Crystal & Space group & Method & Result \\
\hline
Ba4OP2 & I4/mmm & r2SCAN+rVV10 & total magnetic moment per atom 0.00 Bohr magnetons per atom \\
CoFeGaV & F-43m & r2SCAN meta-GGA & calculated VBM–CBM gap 0.00 eV \\
AsP3Sn2Zn2(100) surface & C2 & r2SCAN meta-GGA & γ_surf 0.81 J/m² \\
CaCu2P2(001) surface & I4/mmm & r2SCAN meta-GGA & WF 2.92 eV \\